Calculated properties

## thermal ALD of Ir on Ir(111) from Ir(hfac)(CO)2, then CH3CH2I, then H2, doses: 10 Pa for 2 s then 100 Pa for 10 s then 100 Pa for 10 s, with 5 s purges, hfac: hexafluoroacetylacetonate
a mean-field microkinetic model on RPBE//rev-vdW-DF2 (worse than guessing on published processes) results
remark: this model missed its lab check; the model has no sink for the precursor's carbon, so any that stays limits growth; no growth of Ir; that may be false, as this functional puts deposition too far uphill
net Ir deposition per ALD cycle at 100 °C: 0.00 atoms/nm²